Relaxed structures from a DFT study of the gas-phase oxidative addition MoBr4 + HI → MoHBr4I

They can include metastable forms and fragments. Learned potentials proposed many of the starting structures.

A free molecule (4 Br, 1 H, 1 I and 1 Mo atoms, singlet), relaxed in ωB97X-D3(BJ):
7
pbc="F F F"
Mo 0.047 0.164 0.064
Br 1.024 0.949 2.11
Br -1.13 -1.392 1.564
Br 0.102 2.367 -0.883
Br -1.994 -0.05 -1.298
H -0.202 -1.306 -0.555
I 2.153 -0.733 -1.003
